{"compound": "GaN", "system": "Fe_Ga-F_N associate, charge +1, spin 2, about Cs symmetry, nucleus: Ga with 4 N at 1.94 to 1.95 Å, 3.01 Å from the atom with the most spin, mean of 2 alike", "method": "PBEsol on HSE06 geometries", "e²qQ/h for ⁶⁹Ga [MHz]": -2.76, "net unpaired spin inside the atomic Voronoi polyhedron [electrons]": 0.012}
{"compound": "beta-Ga2O3", "space_group": "C2/m", "system": "K on Ga's site, charge -1, spin 1/2, on the Ga site with 6 O at a mean 2.00 Å, about C1 symmetry, nucleus: Ga with 6 O at 1.95 to 2.08 Å, 2.08 Å from the atom with the most spin", "method": "r2SCAN on HSE06 geometries", "remark": "this charge is never the stable one", "e²qQ/h for ⁶⁹Ga [MHz]": -17.8, "net unpaired spin inside the atomic Voronoi polyhedron [electrons]": -0.005}